Simulation summary

TmFe2O4 (R-3m) was studied in r2SCAN, where its net moment of the non-4f electrons equals 0.00 μB per formula unit.
Within r2SCAN, SmNiO3 (Pnma) (remark: 4f levels left out) is found to have a net moment of the non-4f electrons of 1 μB per formula unit, a magnetization excluding 4f moments of 0.22 T and a Fermi-level spin polarization in percent (4f moments excluded) of 100.